Relaxed structures from a DFT study of Cr on Si's site at the perfect 60° dislocation in Si (Fd-3m)

They can include metastable forms and reference structures, such as a clean host or a free molecule. Learned potentials proposed many of the starting structures, and made any amorphous part.

The defect in the dipole's cell (CrSi575, net moment 2.1 μB), relaxed in r2SCAN:
576
Lattice="18.2425 -18.9558 -1.0481 21.6862 18.9558 0.6063 0 0 15.3992" pbc="T T T"
Si 23.819 -0.404 -0.193
Si 25.961 0.438 -0.212
Si 17.619 -2.76 -0.065
Si 19.826 -16.2 0.011
Si 22.11 -15.4 0.022
Si 20.045 -6.722 0.047
Si 22.257 -5.925 0.043
Si 15.47 -3.597 0.004
Si 22.09 -3.559 -0.039
Si 24.296 -2.743 -0.029
Si 15.479 -15.435 0.065
Si 15.634 -13.084 0.135
Si 22.275 -13.031 0.071
Si 17.84 -12.252 0.088
Si 24.549 -12.266 0.11
Si 17.888 -9.892 0.106
Si 24.595 -9.871 0.105
Si 20.099 -9.086 0.08
Si 13.498 -6.835 0.143
Si 26.845 -6.64 0.111
Si 15.639 -5.95 0.084
Si 29.093 -3.306 0.082
Si 11.297 -3.178 0.138
Si 13.538 -9.153 0.173
Si 26.851 -9.067 0.163
Si 29.104 -5.755 0.174
Si 11.339 -9.885 0.343
Si 31.556 -2.643 0.341
Si 10.892 -0.93 0.328
Si 32.234 -0.331 0.445
Si 9.128 -6.142 0.48
Si 38.809 -0.424 0.519
Si 34.508 0.394 0.519
Si 6.914 -6.787 0.604
Si 9.144 -3.857 0.588
Si 34.946 2.729 0.729
Si 4.997 -2.745 0.757
Si 30.793 3.836 0.891
Si 33.022 6.766 0.879
Si 5.439 -0.409 0.969
Si 7.712 0.314 1.037
Si 1.155 0.413 0.977
Si 30.808 6.121 1.002
Si 29.048 0.901 1.135
Si 8.401 2.623 1.133
Si 28.597 9.863 1.14
Si 28.64 3.149 1.333
Si 10.841 3.296 1.341
Si 10.841 5.749 1.295
Si 26.439 6.812 1.336
Si 13.09 9.059 1.319
Si 26.399 9.131 1.308
Si 17.674 5.914 1.434
Si 24.295 5.934 1.395
Si 13.096 6.635 1.363
Si 19.887 6.71 1.432
Si 19.836 9.073 1.403
Si 15.347 9.861 1.38
Si 22.048 9.879 1.377
Si 22.099 12.238 1.398
Si 15.397 12.255 1.378
Si 17.674 13.018 1.421
Si 24.306 13.067 1.35
Si 24.466 15.419 1.422
Si 15.618 2.728 1.494
Si 22.308 2.746 1.54
Si 17.828 3.548 1.513
Si 24.46 3.581 1.472
Si 17.88 15.385 1.492
Si 20.15 16.186 1.492
Si 13.97 -0.454 1.671
Si 20.535 -0.412 1.721
Si 27.182 -0.303 1.737
Si 16.109 0.391 1.658
Si 22.714 0.403 1.725
Si 18.756 -15.4 1.946
Si 18.746 -3.568 1.876
Si 25.543 -3.496 1.923
Si 14.368 -2.805 1.92
Si 20.93 -2.761 1.863
Si 16.52 -16.239 1.97
Si 18.929 -13.039 2.002
Si 21.167 -12.237 1.996
Si 21.22 -9.869 2.004
Si 16.793 -9.1 2.035
Si 23.458 -9.078 2.02
Si 16.734 -6.745 2.01
Si 23.42 -6.697 1.98
Si 18.919 -5.929 1.964
Si 25.656 -5.881 2.014
Si 12.358 -3.909 2.044
Si 27.793 -2.615 1.968
Si 14.572 -12.266 2.067
Si 14.609 -9.929 2.095
Si 27.974 -9.914 2.109
Si 30.227 -6.612 2.133
Si 12.434 -6.191 2.12
Si 32.521 -5.879 2.247
Si 10.235 -9.166 2.305
Si 32.641 -3.492 2.288
Si 31.168 0.701 2.265
Si 10.229 -6.866 2.366
Si 34.995 -2.764 2.354
Si 35.504 -0.432 2.442
Si 8.129 -2.95 2.547
Si 37.773 0.379 2.458
Si 5.868 -5.965 2.552
Si 5.945 -3.639 2.65
Si 33.95 3.609 2.669
Si 10.847 -0.897 2.773
Si 31.746 2.927 2.76
Si 34.052 5.939 2.776
Si 2.199 -0.397 2.903
Si 4.484 0.407 2.938
Si 8.57 -0.667 2.957
Si 4.956 2.745 2.995
Si 29.716 6.823 2.977
Si 29.697 9.125 3.038
Si 7.301 3.469 3.06
Si 7.421 5.861 3.092
Si 27.55 6.039 3.243
Si 9.709 6.606 3.196
Si 11.964 9.909 3.222
Si 25.311 9.931 3.227
Si 12.147 2.628 3.321
Si 14.285 5.878 3.308
Si 16.52 6.692 3.347
Si 23.189 6.729 3.316
Si 16.482 9.072 3.314
Si 23.136 9.083 3.294
Si 18.722 9.858 3.33
Si 18.778 12.226 3.343
Si 25.348 12.258 3.261
Si 21.019 13.028 3.336
Si 25.558 2.79 3.413
Si 14.395 3.496 3.384
Si 21.172 3.557 3.443
Si 27.65 3.713 3.368
Si 21.004 5.916 3.362
Si 21.212 15.388 3.405
Si 23.45 16.22 3.379
Si 12.688 0.309 3.5
Si 18.988 2.749 3.458
Si 17.213 -0.422 3.624
Si 19.377 0.402 3.614
Si 23.923 -0.392 3.672
Si 26.095 0.48 3.67
Si 15.475 -3.602 3.845
Si 22.105 -3.553 3.804
Si 17.619 -2.766 3.785
Si 24.325 -2.74 3.822
Si 19.822 -16.197 3.861
Si 15.461 -15.435 3.901
Si 22.104 -15.393 3.871
Si 22.272 -13.027 3.919
Si 17.838 -12.254 3.935
Si 20.1 -9.085 3.927
Si 20.048 -6.719 3.893
Si 15.636 -5.957 3.938
Si 22.262 -5.921 3.891
Si 11.22 -2.997 3.853
Si 15.628 -13.081 3.973
Si 24.546 -12.263 3.958
Si 17.888 -9.892 3.953
Si 24.593 -9.87 3.954
Si 26.849 -9.069 4.014
Si 13.509 -6.876 4.048
Si 26.838 -6.644 3.967
Si 29.091 -5.758 4.034
Si 29.075 -3.309 3.977
Si 13.541 -9.186 4.052
Si 11.335 -9.91 4.198
Si 31.505 -2.646 4.2
Si 32.056 -0.309 4.212
Si 9.138 -6.097 4.318
Si 34.402 0.403 4.33
Si 6.925 -6.76 4.447
Si 9.137 -3.799 4.413
Si 38.809 -0.43 4.37
Si 5.028 -2.747 4.623
Si 34.919 2.729 4.562
Si 33.011 6.737 4.737
Si 1.137 0.418 4.819
Si 30.799 3.775 4.769
Si 5.544 -0.421 4.859
Si 30.798 6.073 4.865
Si 7.885 0.293 4.975
Si 8.435 2.63 4.993
Si 28.601 9.887 4.985
Si 26.427 6.851 5.132
Si 26.396 9.162 5.129
Si 10.857 3.304 5.199
Si 10.847 5.754 5.15
Si 24.293 5.945 5.235
Si 13.098 6.642 5.212
Si 13.086 9.069 5.169
Si 15.344 9.864 5.23
Si 22.05 9.875 5.229
Si 15.39 12.258 5.231
Si 24.314 13.062 5.211
Si 15.609 2.726 5.341
Si 28.715 2.97 5.327
Si 24.443 3.594 5.317
Si 17.672 5.909 5.286
Si 19.886 6.705 5.285
Si 19.838 9.07 5.255
Si 22.103 12.236 5.251
Si 17.666 13.016 5.268
Si 17.837 15.383 5.323
Si 24.491 15.416 5.286
Si 20.123 16.184 5.329
Si 22.296 2.753 5.379
Si 17.825 3.541 5.364
Si 13.839 -0.5 5.494
Si 20.538 -0.412 5.546
Si 16.006 0.378 5.494
Si 22.703 0.41 5.535
Si 18.74 -3.573 5.719
Si 20.918 -2.762 5.696
Si 27.239 -0.322 5.674
Si 16.503 -16.235 5.813
Si 18.747 -15.404 5.794
Si 21.164 -12.241 5.847
Si 23.414 -6.702 5.833
Si 18.925 -5.931 5.813
Si 12.287 -3.74 5.808
Si 25.53 -3.505 5.788
Si 14.372 -2.809 5.759
Si 18.923 -13.043 5.852
Si 14.589 -12.28 5.923
Si 21.216 -9.872 5.855
Si 16.797 -9.098 5.885
Si 23.454 -9.083 5.872
Si 16.742 -6.743 5.859
Si 12.386 -6.065 5.936
Si 25.649 -5.888 5.873
Si 27.784 -2.64 5.866
Si 14.626 -9.954 5.955
Si 27.974 -9.909 5.962
Si 30.222 -6.601 5.998
Si 10.239 -9.148 6.145
Si 32.515 -5.867 6.1
Si 32.628 -3.476 6.15
Si 10.22 -6.846 6.206
Si 34.985 -2.759 6.2
Si 31.367 0.642 6.232
Si 35.46 -0.421 6.255
Si 37.749 0.382 6.289
Si 5.886 -5.96 6.408
Si 8.192 -2.949 6.422
Si 29.087 0.87 6.414
Si 5.99 -3.63 6.516
Si 33.994 3.616 6.534
Si 31.807 2.926 6.637
Si 34.069 5.943 6.632
Si 2.178 -0.393 6.728
Si 4.445 0.419 6.745
Si 4.955 2.751 6.835
Si 29.707 6.842 6.817
Si 8.772 -0.724 6.915
Si 7.301 3.484 6.9
Si 7.42 5.871 6.938
Si 29.7 9.142 6.878
Si 9.709 6.612 7.046
Si 27.573 3.881 7.135
Si 27.502 6.164 7.061
Si 23.143 9.082 7.147
Si 11.962 9.917 7.075
Si 25.328 9.907 7.087
Si 25.367 12.244 7.117
Si 12.151 2.597 7.18
Si 25.545 2.805 7.243
Si 14.392 3.487 7.236
Si 14.282 5.872 7.158
Si 21.013 5.914 7.214
Si 16.516 6.689 7.197
Si 23.199 6.729 7.169
Si 16.479 9.07 7.163
Si 18.719 9.856 7.177
Si 18.773 12.225 7.189
Si 21.013 13.025 7.181
Si 21.199 15.385 7.236
Si 23.432 16.224 7.212
Si 18.992 2.748 7.309
Si 21.178 3.554 7.297
Si 17.214 -0.418 7.44
Si 12.751 0.283 7.424
Si 19.391 0.4 7.446
Si 23.801 -0.399 7.5
Si 25.934 0.466 7.48
Si 22.06 -3.563 7.638
Si 17.618 -2.761 7.63
Si 24.252 -2.743 7.647
Si 19.825 -16.2 7.708
Si 22.109 -15.401 7.72
Si 20.042 -6.725 7.745
Si 22.252 -5.927 7.742
Si 15.469 -3.597 7.701
Si 15.476 -15.437 7.765
Si 15.633 -13.086 7.834
Si 22.274 -13.032 7.77
Si 17.839 -12.254 7.787
Si 24.548 -12.267 7.81
Si 17.886 -9.894 7.804
Si 24.593 -9.872 7.807
Si 20.097 -9.088 7.779
Si 13.497 -6.836 7.843
Si 26.838 -6.642 7.824
Si 15.638 -5.951 7.783
Si 11.299 -3.177 7.84
Si 13.537 -9.155 7.873
Si 26.849 -9.068 7.868
Si 29.091 -5.749 7.906
Si 29.055 -3.296 7.891
Si 11.338 -9.887 8.042
Si 10.894 -0.929 8.029
Si 31.533 -2.642 8.094
Si 9.129 -6.142 8.18
Si 38.806 -0.425 8.21
Si 32.225 -0.332 8.158
Si 34.501 0.391 8.225
Si 6.915 -6.787 8.305
Si 9.146 -3.857 8.289
Si 34.943 2.727 8.43
Si 4.998 -2.745 8.455
Si 30.789 3.828 8.596
Si 33.02 6.762 8.579
Si 5.44 -0.409 8.668
Si 7.713 0.313 8.737
Si 1.153 0.412 8.671
Si 30.806 6.114 8.704
Si 8.402 2.623 8.832
Si 28.598 9.863 8.84
Si 29.032 0.884 8.865
Si 28.636 3.138 9.039
Si 10.842 3.295 9.04
Si 10.841 5.75 8.996
Si 26.438 6.813 9.037
Si 13.087 9.064 9.016
Si 26.398 9.131 9.009
Si 24.306 13.066 9.048
Si 17.675 5.913 9.133
Si 24.293 5.936 9.096
Si 13.095 6.638 9.059
Si 19.888 6.709 9.131
Si 19.837 9.073 9.102
Si 15.344 9.867 9.077
Si 22.049 9.877 9.076
Si 22.1 12.237 9.096
Si 15.39 12.263 9.083
Si 17.669 13.02 9.114
Si 24.467 15.419 9.119
Si 15.62 2.727 9.193
Si 22.304 2.748 9.239
Si 17.829 3.547 9.213
Si 24.455 3.585 9.172
Si 17.859 15.388 9.159
Si 20.138 16.187 9.17
Si 13.973 -0.454 9.371
Si 20.529 -0.412 9.418
Si 27.121 -0.288 9.415
Si 16.112 0.39 9.359
Si 22.705 0.406 9.424
Si 18.758 -15.4 9.644
Si 18.742 -3.568 9.573
Si 25.448 -3.498 9.587
Si 14.372 -2.805 9.621
Si 20.924 -2.761 9.557
Si 16.524 -16.238 9.668
Si 18.929 -13.04 9.701
Si 21.166 -12.239 9.695
Si 21.216 -9.871 9.704
Si 16.792 -9.1 9.735
Si 23.452 -9.081 9.721
Si 16.734 -6.746 9.709
Si 23.414 -6.702 9.681
Si 18.918 -5.929 9.663
Si 25.643 -5.879 9.721
Si 12.361 -3.908 9.745
Si 27.616 -2.586 9.699
Si 14.572 -12.267 9.767
Si 14.609 -9.929 9.795
Si 27.976 -9.912 9.813
Si 12.434 -6.191 9.82
Si 30.225 -6.61 9.861
Si 10.235 -9.166 10.005
Si 32.523 -5.869 9.956
Si 32.689 -3.482 10.018
Si 35.025 -2.766 10.04
Si 31.17 0.685 9.992
Si 10.229 -6.866 10.066
Si 35.519 -0.431 10.14
Si 8.128 -2.949 10.247
Si 37.782 0.38 10.153
Si 5.867 -5.964 10.252
Si 5.943 -3.638 10.35
Si 33.949 3.605 10.373
Si 10.848 -0.896 10.474
Si 31.745 2.918 10.464
Si 34.052 5.936 10.476
Si 2.196 -0.397 10.598
Si 4.482 0.407 10.635
Si 8.57 -0.667 10.657
Si 4.955 2.745 10.694
Si 29.714 6.822 10.676
Si 29.697 9.125 10.737
Si 7.301 3.469 10.759
Si 7.421 5.861 10.792
Si 27.549 6.039 10.943
Si 9.71 6.607 10.897
Si 11.967 9.911 10.921
Si 25.31 9.933 10.927
Si 12.148 2.628 11.021
Si 14.285 5.88 11.005
Si 16.521 6.693 11.045
Si 23.189 6.727 11.019
Si 16.482 9.073 11.011
Si 23.136 9.082 10.996
Si 18.722 9.86 11.027
Si 18.777 12.229 11.037
Si 25.347 12.259 10.961
Si 21.018 13.028 11.031
Si 25.551 2.795 11.115
Si 14.396 3.497 11.082
Si 21.174 3.558 11.145
Si 27.645 3.713 11.068
Si 21.005 5.916 11.063
Si 21.203 15.389 11.09
Si 23.444 16.22 11.071
Si 12.689 0.309 11.2
Si 18.989 2.748 11.16
Si 17.216 -0.422 11.326
Si 19.38 0.401 11.317
Si 23.911 -0.39 11.372
Si 26.079 0.489 11.371
Si 15.481 -3.602 11.548
Si 22.086 -3.552 11.507
Si 17.627 -2.766 11.489
Si 24.294 -2.74 11.52
Si 19.823 -16.198 11.56
Si 15.475 -15.427 11.601
Si 22.104 -15.395 11.57
Si 22.271 -13.03 11.619
Si 17.842 -12.251 11.634
Si 20.099 -9.085 11.627
Si 20.047 -6.719 11.593
Si 15.638 -5.957 11.638
Si 22.258 -5.92 11.592
Cr 29.19 -3.208 11.555
Si 11.221 -2.997 11.553
Si 15.633 -13.075 11.673
Si 24.543 -12.266 11.657
Si 17.888 -9.89 11.653
Si 24.59 -9.875 11.654
Si 26.84 -9.067 11.713
Si 13.51 -6.876 11.747
Si 26.85 -6.643 11.665
Si 13.541 -9.186 11.752
Si 29.087 -5.737 11.752
Si 11.336 -9.91 11.898
Si 32.133 -0.319 11.924
Si 9.137 -6.097 12.017
Si 31.651 -2.64 11.975
Si 34.441 0.423 12.034
Si 6.924 -6.759 12.146
Si 9.137 -3.798 12.113
Si 38.815 -0.43 12.068
Si 5.022 -2.746 12.322
Si 34.939 2.741 12.264
Si 33.012 6.737 12.436
Si 1.14 0.417 12.518
Si 30.798 3.775 12.469
Si 5.54 -0.421 12.558
Si 30.798 6.073 12.564
Si 7.882 0.293 12.674
Si 8.434 2.63 12.693
Si 28.6 9.888 12.684
Si 10.848 5.754 12.849
Si 26.426 6.852 12.831
Si 26.395 9.164 12.829
Si 10.857 3.304 12.899
Si 24.294 5.942 12.94
Si 13.099 6.641 12.911
Si 13.09 9.066 12.867
Si 15.347 9.863 12.928
Si 22.049 9.877 12.928
Si 22.101 12.239 12.949
Si 15.399 12.255 12.93
Si 24.312 13.063 12.91
Si 15.609 2.727 13.041
Si 28.715 2.965 13.022
Si 24.446 3.588 13.027
Si 17.672 5.909 12.985
Si 19.886 6.707 12.985
Si 19.836 9.072 12.954
Si 17.673 13.016 12.966
Si 17.857 15.382 13.019
Si 24.481 15.418 12.983
Si 20.134 16.183 13.025
Si 22.298 2.752 13.083
Si 17.825 3.541 13.064
Si 13.84 -0.5 13.195
Si 16.007 0.378 13.195
Si 22.707 0.409 13.242
Si 20.543 -0.413 13.253
Si 18.749 -3.571 13.429
Si 20.929 -2.761 13.413
Si 27.236 -0.345 13.356
Si 16.511 -16.233 13.514
Si 18.752 -15.403 13.495
Si 21.165 -12.241 13.547
Si 23.415 -6.703 13.531
Si 18.927 -5.93 13.514
Si 12.289 -3.74 13.507
Si 25.514 -3.502 13.48
Si 14.374 -2.809 13.459
Si 27.755 -2.672 13.472
Si 18.925 -13.042 13.552
Si 14.591 -12.278 13.622
Si 21.215 -9.872 13.555
Si 16.799 -9.097 13.586
Si 23.453 -9.083 13.57
Si 16.743 -6.742 13.56
Si 12.386 -6.065 13.636
Si 25.647 -5.886 13.562
Si 14.627 -9.952 13.655
Si 27.978 -9.906 13.656
Si 30.237 -6.615 13.675
Si 10.239 -9.148 13.844
Si 32.533 -5.867 13.798
Si 10.221 -6.845 13.905
Si 32.75 -3.48 13.864
Si 35.057 -2.763 13.926
Si 31.381 0.644 13.917
Si 35.487 -0.419 13.958
Si 37.766 0.385 13.992
Si 5.884 -5.96 14.107
Si 8.188 -2.949 14.12
Si 29.093 0.855 14.085
Si 5.987 -3.629 14.214
Si 33.997 3.619 14.232
Si 31.81 2.926 14.334
Si 34.071 5.945 14.331
Si 2.176 -0.393 14.43
Si 4.443 0.419 14.446
Si 4.954 2.75 14.536
Si 29.707 6.843 14.515
Si 8.77 -0.724 14.615
Si 7.301 3.484 14.599
Si 7.42 5.871 14.637
Si 29.7 9.143 14.577
Si 9.709 6.614 14.744
Si 27.574 3.881 14.829
Si 27.502 6.164 14.758
Si 23.142 9.084 14.847
Si 11.973 9.91 14.777
Si 25.327 9.908 14.787
Si 25.365 12.246 14.816
Si 12.15 2.597 14.879
Si 14.391 3.487 14.936
Si 14.281 5.872 14.858
Si 21.013 5.915 14.914
Si 16.516 6.688 14.896
Si 23.198 6.73 14.87
Si 16.48 9.068 14.862
Si 18.719 9.857 14.878
Si 18.775 12.225 14.89
Si 21.014 13.026 14.883
Si 21.196 15.387 14.943
Si 23.429 16.224 14.916
Si 18.993 2.748 15.01
Si 25.556 2.788 14.951
Si 21.179 3.554 14.999
Si 17.215 -0.417 15.142
Si 12.75 0.283 15.122
Si 19.392 0.4 15.149
